Within PET-MAD-S 1.6 (machine-learned potential), yttrium monoaluminate (space group R-3c) (+1% (0001) biaxial strain) is found to have a strain energy per atom of 3.201 meV/atom and an avg. in-plane stress (+ = tension) of 4.965 GPa. ZnHgI4 (space group P-4m2) (-1.6% uniaxial strain along [100]) was studied in r2SCAN+rVV10, where its strain energy per atom equals 1.062 meV/atom and its stress along the uniaxial loading direction (positive for tension) equals -0.569 GPa. L10 PdPt (space group P4/mmm) ((001) plane strained biaxially by +1.5%, remaining dimensions unchanged) was studied in EAM (force field), where its strain energy per atom equals 11.03 meV/atom and its avg. in-plane stress (+ = tension) equals 7.577 GPa. Al<sub>2</sub>NP (space group R3m) (+1% (0001) biaxial strain) was studied in PBE+D3(BJ), where its strain energy per atom equals 2.170 meV/atom and its avg. in-plane stress (+ = tension) equals 2.357 GPa. Within TPSS, In<sub>3</sub>PAsSb (space group Imm2) (+0.75% (001) biaxial strain) is found to have a strain energy per atom of 0.533 meV/atom and an avg. in-plane stress (+ = tension) of 0.487 GPa. Within rev-vdW-DF2, TiMo3S8 (space group P-6m2) (-2% biaxial strain in the (0001) plane) is found to have a strain energy per atom of 12.02 meV/atom and an avg. in-plane stress (+ = tension) of -5.474 GPa. Within PET-MAD-S 1.6 (machine-learned potential), a sheet of Sb2SeTe2 (-0.8% biaxial strain in its plane) is found to have a strain energy per atom of 0.978 meV/atom and an average in-plane stress (tensile positive) of -0.656 N/m. Within PBE+D3, diantimony trisulfide (space group R-3m) (-0.5% (0001) biaxial strain) (remark: doubtful: it includes the strain energy of another functional's geometry) is found to have a strain energy per atom of 2.184 meV/atom. MgZnO2 (space group R-3m) (-1% biaxial strain in the (0001) plane) was studied in PBE+D3(BJ), where its strain energy per atom equals 2.549 meV/atom and its avg. in-plane stress (+ = tension) equals -3.674 GPa. the scandium indium gallium oxide Sc<sub>2</sub>InGaO<sub>6</sub> (space group R3) (uniaxial strain ∥ [11-20]: +2.4%) was studied in MACE-MPA-0 (machine-learned potential), where its strain energy per atom equals 4.189 meV/atom and its stress along the uniaxial loading direction (positive for tension) equals 4.813 GPa. Within PBE+D3(BJ), disilver selenide (space group Fm-3m) (-1.2% (001) biaxial strain) is found to have a strain energy per atom of 0.062 meV/atom and an avg. in-plane stress (+ = tension) of -0.052 GPa. the cesium barium tin iodide Cs<sub>2</sub>BaSnI<sub>6</sub> (space group P4/m) (-0.5% (001) biaxial strain) was studied in PBEsol, where its strain energy per atom equals 0.261 meV/atom and its avg. in-plane stress (+ = tension) equals -0.160 GPa. Within PET-OMat-S (machine-learned potential), CSi<sub>7</sub> (space group Cm) (-0.75% (001) biaxial strain) is found to have a strain energy per atom of 1.147 meV/atom and an avg. in-plane stress (+ = tension) of -1.417 GPa. Within Vashishta (force field), 21R-SiC (space group R3m) (-0.75% uniaxial strain along [0001]) is found to have a strain energy per atom of 0.599 meV/atom and a stress along the uniaxial loading direction (positive for tension) of -2.427 GPa. the platinum palladium nickel silicide Pt<sub>4</sub>PdNi<sub>3</sub>Si<sub>8</sub> (space group Pm) (-1.6% (001) biaxial strain) was studied in MACE-MPA-0 (machine-learned potential), where its strain energy per atom equals 5.410 meV/atom and its avg. in-plane stress (+ = tension) equals -3.919 GPa. Zn<sub>3</sub>CdS<sub>2</sub>Te<sub>2</sub> (space group P-4m2) (-1.6% (001) biaxial strain) was studied in PBE, where its strain energy per atom equals 3.091 meV/atom and its avg. in-plane stress (+ = tension) equals -1.067 GPa. Within PET-OMat-S (machine-learned potential), the silver chromium hafnium sulfide AgCrHfS<sub>4</sub> (space group P2/m) (+1.6% [100] uniaxial strain, lateral dimensions fixed) is found to have a strain energy per atom of 1.807 meV/atom and a stress along the uniaxial loading direction (positive for tension) of 1.742 GPa. Within PET-OMat-S (machine-learned potential), Ga<sub>4</sub>N<sub>3</sub>As (space group Pmm2) (sheared by +2.25% between the [010] and [100] axes) is found to have a strain energy per atom of 1.200 meV/atom and a shear stress τ of 1.183 GPa. Within PET-OMAD-S (machine-learned potential), the zirconium titanium silicide ZrTi<sub>3</sub>Si<sub>8</sub> (space group C222) ((001) plane strained biaxially by +1.5%, remaining dimensions unchanged) is found to have a strain energy per atom of 6.935 meV/atom and an avg. in-plane stress (+ = tension) of 4.952 GPa. intermetallic NiCu<sub>4</sub>Zn<sub>5</sub> (space group P4/mmm) (+1.6% (001) biaxial strain) was studied in PET-OMat-S (machine-learned potential), where its strain energy per atom equals 0.741 meV/atom and its avg. in-plane stress (+ = tension) equals 0.442 GPa. Sn2SSe3 (space group P3m1) (-1% biaxial strain in the (0001) plane) was studied in LDA, where its strain energy per atom equals 1.673 meV/atom and its avg. in-plane stress (+ = tension) equals -1.160 GPa. B1 zirconium(III) nitride (-3% (001) biaxial strain) was studied in PET-MAD-S 1.6 (machine-learned potential), where its strain energy per atom equals 40.13 meV/atom and its avg. in-plane stress (+ = tension) equals -19.17 GPa. Within PBE, the lutetium scandium tantalum oxide LuScTa<sub>2</sub>O<sub>8</sub> (space group P2) (-0.8% (001) biaxial strain) is found to have a strain energy per atom of 1.555 meV/atom and an avg. in-plane stress (+ = tension) of -2.279 GPa. intermetallic Cu<sub>2</sub>Ag<sub>5</sub>In<sub>3</sub> (space group Pm) (-3% (001) biaxial strain) was studied in MACE-MPA-0 (machine-learned potential), where its strain energy per atom equals 6.942 meV/atom and its avg. in-plane stress (+ = tension) equals -1.752 GPa.